DFT results

Task: estimate the RPBE//rev-vdW-DF2 result for the reaction Ir(CH2CHCH2)2* + O* → Ir(CH2CHCH2)* + CH2CH(CH2)O* on Ir(100) (remark: this method puts whole depositions too far uphill).
Answer: ΔE_rxn (species adsorbed separately) 0.05 eV